DFT results

A surface Rh atom (bonded to H and 9 Rh, and to C of the adsorbate; 0.1 Å above the adsorbate-free surface's top heavy atom) beside the adsorbed product of the step NMe2* → MeN=CH2* + H* (earlier: NMe2 is adsorbed alone) on bare Rh(111) (coverage 1.01 per nm²) was studied in RPBE ΔSCF on r2SCAN+rVV10 geometries (remark: its lab check passed, but had no case like this; the product may have lower forms), where its core-level Rh 3d5/2 binding energy (from the Fermi level, calibrated to one measured line) equals 307.19 eV and its core-level Rh 3d5/2 binding-energy shift (relative to the substrate's own line) equals -0.03 eV.